Crystal & System & Theory & Remark & Transition level above valence band of amorphous HfO2 (0/-1) [eV] \\
\hline
interstitial O near the interface of amorphous HfO2 on amorphous SiO2 & 1.0 Å into the amorphous HfO2 from interface 2, bonded to 2 Hf + 1 O at charge +2, bonded to 2 Hf + 1 Si at charge -2 & r2SCAN meta-GGA & one site in one model; a metastable level in HSE06; the defect moves or rebonds away from this site; the same calculation in HSE06 missed its lab check & 1.60 \\